Calculated properties

Formula, System, Functional, Remark, Adsorption energy (negative if bound) [eV]
"AlMeCl2 adsorbed on bare Si(100), with buckled dimers (p(2×2))", "coverage 0.85 per nm², intact", r2SCAN+rVV10, "this method missed its lab check; counts from the monomer, though the vapour can be largely dimers; at best metastable, as a reacted form is lower in r2SCAN+rVV10", -2.17